First-principles data

| crystal | space group | case | method | remark | theoretical bandgap energy [eV] |
|---|---|---|---|---|---|
| carbon dioxide | P42/mnm, no. 136 | - | HSE06+D3 | - | 8.32 |
| ScIrGa2 | Cmcm, no. 63 | +3% uniaxial strain along [010] | HSE06 | - | 0.00 |
| Ba2BeN2 | I4/mmm, no. 139 | - | PBE0-1/3 | - | 2.96 |
| ZrSi3CGe3 | Amm2, no. 38 | - | mBEEF | doubtful: the cell isn't fully relaxed | 0.00 |